First-principles data

Within DFT (r2SCAN), post-perovskite calcium titanate (Cmcm) is found to have a total magnetic moment per atom of 0.0 μB per atom.
ZnTa2O6 (zinc tantalate) (Imm2) was studied in r2SCANh, where its total magnetic moment per atom equals 0.0 μB per atom.